Calculated properties

NiPdGe₂ in Pmn2₁ by PET-OMAD-S (machine-learned potential) -> average volume per atom 14.6 Å3/atom
KMgAs in P4/nmm, (100) surface, 11.4 Å film by RPBE (remark: doubtful: it includes the strain energy of another functional's geometry) -> surface energy σ 0.51 J/m²
C15 Zn₂Hf, neutral Zn-site vacancy (VZn), calculated in a cell of 24 atoms by rev-vdW-DF2 (remark: doubtful) -> DOS near E_F (about ±0.4 eV) 0.954 states/eV per atom
NbY₂LaO₇ in Cmcm by PBEsol -> E_form -3.47 eV/atom
PaSO in F-43m by HSE06 -> calculated bandgap 0.00 eV
PbSr₂BaO in P4/mmm by r2SCAN -> highest Γ-point phonon frequency of the simulation cell 255.0 cm⁻¹, formation energy referenced to the Pm-3m phases of Ba₃PbO and Sr₃PbO 27.67 meV per atom
Si₆Ge₃CSn₂ in Cm by RPBE (remark: doubtful) -> DOS near E_F (about ±0.4 eV) 0.115 states/eV per atom
Li₄GeS₃O in Cmc2₁ by vdW-DF -> electron band mass 1.00 mₑ